First-principles data

PBEsol+D3(BJ) predicts that Sr₆As₃I₂Cl in C2/m, monoclinic (remark: doubtful: it includes the strain energy of another functional's geometry) has an E_mix (ref. Sr₂AsCl and Sr₂AsI, both R3̄m) of 15.55 meV/atom.